Simulation summary

Within rVV10, AsSe₃S₂F (space group P1, #1) is found to have a hole mass (harmonic mean over directions) of 0.717 m_e, a shear modulus (Hill average) of 7.83 GPa, a Young's modulus (Hill average) of 20.42 GPa, a highest zone-centre vibration of the computed cell of 458.7 cm⁻¹ and a Poisson's ratio (Hill average) of 0.304.